DFT-PBEsol gives Ni2SbSc in P63/mmc a formation energy per atom of -0.63 eV/atom.
DFT (r2SCAN) predicts that O6PbRu2Zr in R3 has a density of states N(E) averaged over approximately E_F ± 0.4 eV of 0.421 states/eV per atom, a spin polarisation in the vicinity of the Fermi level of -78.81 % and a largest atomic spin magnetic moment of 0.671 μB.
TM predicts that Ag2Al in Cm has a density of states N(E) averaged over approximately E_F ± 0.4 eV of 0.278 states/eV per atom.
HSE12s gives Co substituting for Mn in MnGaGe in P4/nmm (1 in 8) a density of states N(E) averaged over approximately E_F ± 0.4 eV of 0.254 states/eV per atom, a spin polarisation in the vicinity of the Fermi level of -4.45 %, a total spin magnetic moment of the cell of 28.16 μB and a largest atomic spin magnetic moment of 4.098 μB.
optB88-vdW gives a neutral vacant Te site in K2Te2Zn in C2/c (30-atom host supercell, chemical potentials taken from the elemental phases) (remark: doubtful: it includes the strain energy of another functional's geometry) an E_form of 2.60 eV.
N12 predicts that KNb2O9Rb2Ta in P3m1 has a bulk modulus B of 109 GPa.
hybrid DFT (HSE06) gives a N-for-O substitution (next to 1 Cd and 3 Zn) in CdO6Zn5 in C222 (1 of 12 replaced) a computed largest gap near E_F of 1.357 eV, a computed HOMO-LUMO energy gap ΔE_HL of 1.357 eV, a total spin magnetic moment of the cell of 1 μB and a largest atomic spin magnetic moment of 0.620 μB.
DFT (r2SCAN) predicts that a neutral vacant Al site (next to 2 As and 2 Sb) in Al2AsIn3Sb4 in Imm2 (30-atom host supercell, chemical potentials taken from the elemental phases) has an E_form of 3.19 eV.